formula, space group, case, functional, remark, result, measured
orthorhombic In2Te5, Cmc21, -, PBE+D3(BJ), -, unit cell dimension a 4.320 angstrom; lattice parameter b 16.29 angstrom; c-axis lattice parameter 13.32 angstrom; mass density 6.148 g cm⁻³; average distance from each atom to its closest neighbor 2.830 angstrom; average interlayer distance d 6.660 angstrom, -
RuPdGeSi, P21, "(100) surface, 9.6 Å film", DFT-PBEsol, -, "near-Fermi-level density of states (DOS, window half-width ≈ 0.2 eV) 0.395 states/eV per atom", -
rhombohedral InSbTe3, R3m, "freestanding sheet, 2-layer", PBE+D3(BJ), -, cleaving energy 0.5 J/m2, -
trigonal InBPSb, P3m1, "(11-20)-oriented surface, 5.8 Å thick", WC, doubtful: it includes the strain energy of another functional's geometry, E_surf 0.6 J/m2, -
rhombohedral PbSnSSe, R3m, -, DFT (LDA), doubtful: it includes the strain energy of another functional's geometry, formation energy from the elements -0.6 eV atom⁻¹, -
rhombohedral ScInGaAlO6, R3, -, SevenNet-l3i5 (machine-learned potential), -, bulk modulus K 184 GPa, -
PdAu, P4/nmm, "(100) surface, 7.2 Å film", PET-OMAD-S (machine-learned potential), -, E_surf 1.6 J/m2, -
orthorhombic Ge4SSe3, Pmc21, "freestanding sheet, 1 ML", rev-vdW-DF2, -, ionisation energy 4.7 eV, -
chalcopyrite CuInSe2, I-42d, "Si substituting for In, 12.5% Si", DFT-PBEsol, -, unit cell dimension a 5.738 angstrom; c-axis lattice parameter 11.50 angstrom; avg. dopant–NN distance (4 neighbors) 2.443 angstrom; atomic volume change ΔΩ/Ω_0 -1.383 %, -
trigonal InScN2, P3m1, "In_{i}^×, 36-atom supercell, referenced to the pure elements", DFT-PBEsol, -, energy of formation 5.4 eV, -
hexagonal HfNbCN, P-6m2, -, DFT-r2SCAN, -, "near-Fermi-level density of states (DOS, window half-width ≈ 0.4 eV) 0.155 states/eV per atom", -
rock-salt CsCl, Fm-3m, "(110) surface, 22.5 Å film", DFT-PBEsol, -, ionisation energy 5.5 eV, CsCl (Pm-3m): ionisation energy = 7.71 eV (photoelectric threshold)